First-principles data

crystal	symmetry	system	theory	computed E<sub>gap</sub> [eV]
MnAlPb	P4/nmm	-	PBE	0.00
CsSrBr3	Pnma	+2% biaxial strain in the (001) plane	PBE0@PBE	6.33
Ga<sub>4</sub>Se<sub>3</sub>S	Pm, #6	-	GW (G₀W₀@PBE)	1.87
Ag<sub>2</sub>MgGeS<sub>4</sub>	Ama2, #40	-	HSE06	1.81
Ca<sub>2</sub>OsH<sub>6</sub>	Fm-3m, #225	+1% biaxial strain parallel to (110)	r2SCAN	3.02
AcCl<sub>3</sub>	P6<sub>3</sub>/m, #176	-	PBEsol	4.94
Ni4GeSi3	Pm	-3% biaxial strain in the (001) plane	PBEsol	0.00
InGaS2	P-3m1	+1.5% biaxial strain in the (0001) plane	LDA	0.49